First-principles data

Formula	Case	Method	Remark	Bader charge of the reacting Co atom at the transition state [e]	Bader charge of the reacting O atom at the transition state [e]	Bader charge of the reacting H atom at the transition state [e]
α-cristobalite SiO2(101) with 4.9 single silanols per nm²	reaction O-Co(C5H5)* + MeOH → O-Co(OMe)* + CpH (co-reactant's ligand exchange; following O-H* + CoCp2 → O-Co(C5H5)* + CpH; the grafted Co is bonded to one O and one OH of the surface), 1.63 nm² cell	r2SCAN+rVV10	the reference surface isn't in its lowest form; the reference surface relaxed to a lower form	1.29	-1.16	0.40